Simulation summary

one Ru atom adsorbed on two Ti monolayers grown pseudomorphically on Ta(110) by r2SCAN+rVV10 (remark: not checked against measurements; the program warned about an electronic state; the added element's arrangement is assumed) -> barrier for exchange with a surface atom 1.075 eV
lone tungsten adatom on a pseudomorphic Ru monolayer film on Cu(111) by DFT-PBEsol (remark: not checked against measurements; the adatom is metastable, as it's lower once it enters or rearranges the surface; it may sink or react before it hops; a lower route may have been missed; the adatom is partly embedded, or the surface buckles under it; the added element's arrangement is assumed) -> barrier for exchange with a surface atom 1.203 eV